DFT results

- uncovered (111) face of rhodium, Hf atom (bonded to 4 N, and to 3 Rh of the surface) of intact adsorbed Hf(NMe2)4, coverage 1.01 per nm²: PBEsol ΔSCF on r2SCAN+rVV10 geometries (remark: its lab check passed, but had no case like this; its calibration, in a metal, may not carry over; less sure for a transition metal in a compound) core-level Hf 4f7/2 binding energy (from the Fermi level, calibrated to one measured line) 14.88 eV